DFT-r2SCAN gives a defect pair of Si replacing In and C replacing P (Si_In–C_P) in cubic InP (F-43m) (charge 0, C3v symmetry, local vibrational mode: the 6th highest of 6 found about its light atoms, 2-fold degenerate, in a phonon gap) (remark: further local modes may be missing) a fractional contribution of the defect's silicon atom to the kinetic energy of the mode of 0.28, a kinetic energy fraction of the mode localised on the largest contributor of the 3 P neighbours at 2.37 Å from the defect Si of 0.16, a fraction of the mode's kinetic energy on a P atom 2.37 Å from the defect's Si atom (2nd largest fraction among 3 such atoms) of 0.15 and a squared amplitude of the normalised mass-weighted eigenvector on a P atom 2.37 Å from the defect Si, 3rd largest of 3 such values of 0.14.
DFT-r2SCAN predicts that a defect pair of Si replacing Ga and Li replacing Ga (Si_Ga–Li_Ga) in wurtzite GaN (charge 0, Cs symmetry, local vibrational mode: the 7th highest of 11, in a phonon gap) has a fractional contribution of the defect's silicon atom to the kinetic energy of the mode of 0.40, a KE(N)/KE(mode) for N at 1.79 Å from defect Si (maximum over 3 such atoms) of 0.12, a KE(N)/KE(mode) for N at 1.79 Å from defect Si (2nd highest ratio of 3 such atoms) of 0.06, a kinetic energy distribution (KED) fraction for the 3rd most contributing of 3 N atoms located 1.79 Å from the defect Si of 0.05, a fractional contribution to the kinetic energy of the mode from one nitrogen atom located 2.29 Å from the defect lithium of 0.05 and a fractional contribution to the kinetic energy of the mode from one nitrogen atom located 1.73 Å from the defect silicon of 0.03.